We ran r2SCAN+rVV10 on the (100) surface of MgCdSn2As4 (I-4) and found that its surface energy is 0.78 J/m². When Sr₆Zn₂As₂Se₅ (R-3m, #166) is calculated with r2SCAN+rVV10, the density is 4.83 g/cm³, the energy above competing phases is 11 meV/atom and the cohesive energy is 4.16 eV/atom. We ran r2SCAN on Hf₃Ti₃N₅ (C2/m, #12) and found that its shear modulus is 124 GPa and its Young's modulus is 315 GPa. We ran the study of adsorption in HSE06 (starting from r2SCAN's structures) on CuZn₄AlS₆(1 0 1) (C222, #21) and found that its adsorption energy of CO by HSE06 is -0.55 eV. We ran r2SCAN+rVV10 on VO2F (C2/m) and found that its net magnetic moment is 0.00 μB per atom. We ran r2SCAN+rVV10 on SiAs₂Se₄(2 0 1) (P4₂/m, #84) and found that its surface energy is 0.37 J/m². We ran r2SCAN+rVV10 on Sn4Se9 (C2/m) and found that its formation energy is -0.29 eV per atom. When Ta4MoS2 (I4/mmm) is calculated with r2SCAN+rVV10, the net magnetic moment is 0.00 μB per atom. We ran HSE06 on MgAl2O4 spinel (Fd-3m) and found that its electronic permittivity is 2.87, its lowest optical vibration at Γ is 267 cm⁻¹ and its highest vibration at Γ, with the longitudinal shift is 860 cm⁻¹. In experiments on it, the electronic permittivity is 2.95 (square of refractive index, labelled sodium D line). We ran PBEsol on TlTaO₃ (Pm-3m, #221) and found that its volume is 13.1 Å³ per atom. We ran r2SCAN on Cu₂Ga₂Al₄TeS₉ (P1, #1) and found that its calculated band gap is 1.87 eV. When Ca₂AlTaO₆ (P2₁/c, #14) is calculated with r2SCAN, the formation energy is -3.37 eV per atom.